formula  space group  system  theory  remark  result
diamond cubic Si  Fd-3m  Au on Si's site next to Te on Si's site, charge 0, spin 1/2, about Cs symmetry, nucleus: Si with 3 Si at 2.32 to 2.36 Å and 1 Au at 2.37 Å, 2.37 Å from the atom with the most spin, mean of 2 alike  HSE06  the isotropic part lacks core polarization  isotropic hyperfine interaction with the ²⁹Si nucleus -99.9 MHz; b(²⁹Si) (A∥ = a + 2b) -22.2 MHz
ordered In0.25Al0.75P  P-43m  Zr dopant on an In site (Zr_In), chemically ordered alloy, elemental reservoirs (Δμi = 0 for all species)  r2SCAN with HSE06 band edges  not checked against measurements  energy of defect formation with the Fermi level at the gap centre -0.18 eV; equilibrium charge state for a mid-gap Fermi level 1 e
reaction TaCp(NH)(CO)* → TaCp(NH)* + CO* on N-terminated ε-TaN(10-11)  -  -  r2SCAN+rVV10//rev-vdW-DF2  this method puts whole depositions too far uphill  surface reaction energy ΔE, each adsorbate in its own cell 0.53 eV
fluorinated (-111) surface of monoclinic ZrO2 with 18.0 F atoms per nm²  -  reaction Zr* + F* + Si(CH3)3(OCH3)(g) → Zr(OCH3)* + SiF(CH3)3(g) at a top Zr atom (originally bonded to 6 F; already out on the surface, 6.4 Å from its lattice site), restructured surface, 1.33 nm² supercell  ωB97M-V//r2SCAN+rVV10  not checked against measurements; includes a rearrangement of the surface; the surface has many rebuilt forms, and lower ones may exist; the surface is metastable, as it has a lower form  reaction energy ΔE for taking up the ligand -0.50 eV
adsorbed CH3CH2I → adsorbed CH2CH2I + adsorbed H on Ru(0001) bearing 1.9 adsorbed chd per nm²  -  1.59 nm² cell, chd: 1,3-cyclohexadiene  optB88-vdW//rev-vdW-DF2  the same calculation in rev-vdW-DF2 missed its lab check on clean surfaces' barriers; any barrier to entering the layer is left out; only an estimate, as no saddle converged; a reactant or product has no intact minimum; further bonds break past the saddle  transition-state energy relative to the gas-phase reactant -0.19 eV
reaction Al(C2H5)2(EtCp)* → Al(C2H5)2* + (EtCp)* on Al-terminated Ni2Al3(10-11)  -  -  optB88-vdW//rev-vdW-DF2  the same calculation in rev-vdW-DF2 missed its lab check; an adsorbate's ring lies on the surface, and has nearly left its metal  forward activation barrier from the adsorbed reactant 0.00 eV
bare wurtzite ZnO(10-10)  -  ordered monolayer of the carboxylic acid C12H22O2 (R-COOH → RCOO* + H*, R = undec-10-enyl, H* on a surface anion), molecular coverage 2.98 nm⁻², 1 per periodic cell  rev-vdW-DF2  this kind of calculation missed its lab check; such changes were mostly too negative  ΔWF upon coating (vacuum-level offset, band bending not included) -0.55 eV
monoclinic ZrO2  P21/c  Sr on Zr's site, charge -1, spin 1/2, about C1 symmetry, nucleus: Zr with 7 O at 2.03 to 2.44 Å, 2.04 Å from the atom with the most spin  HSE06  this charge is never the stable one; the isotropic part is numerically unsure by about 3 MHz; the isotropic part lacks core polarization  smallest-magnitude principal value of the ⁹¹Zr hyperfine tensor 13.5 MHz; A(⁹¹Zr) principal value (middle in magnitude) 14.9 MHz; ⁹¹Zr principal hyperfine coupling constant of largest magnitude 16.5 MHz
second transition state in the aqueous cleavage of the Si-H bond of Si-H on the dimer of a nine-atom cage cut from Si(100) and capped with H (a cluster model of silicon) by OH⁻ with N(CH3)4⁺  -  3 further explicit waters, etchant at 1 mol/L, its parts already together, associative path; at this point: Si-H breaks and H transfer  B3LYP-D4/C-PCM  -  Si-H bond distance (bond to the leaving group) 2.119 Å; unsigned wavenumber of the imaginary mode 1259 cm⁻¹
O2 adsorbate on GaN(0001) with H atop three out of four surface Ga atoms  -  adsorbed as the whole molecule, 0.95 per square nanometre  rev-vdW-DF2//r2SCAN+rVV10  not checked against measurements; the slab has an unscreened polarization field; at best metastable, as a reacted form is lower in r2SCAN+rVV10  Ead (negative values indicate attraction to the surface) -0.29 eV
vacant C site near the interface of SiO2 on 4H-SiC(1-100)  -  d = 0.2 Å into 4H-SiC (interface 2), bonds to 1 O + 3 Si  HSE06  one site in one model; the defect moves or rebonds away from this site  total spin moment in charge state +2 0.00 μ_B; shortest distance between neighbouring atoms across the vacancy, O-Si, charge state +2 1.82 Å
pristine Al(111)  -  band of the rock of CH3 bonded to Al (2 modes per cell) at the reacting site after the step SiMe3* → SiMe2* + Me* (earlier: SiMe3(NMe2) dissociates at its bond to NMe2), 1.1 nm² supercell  PBEsol  not checked against measurements; the product may have lower forms  infrared intensity per cell for polarization perpendicular to the surface 14 km/mol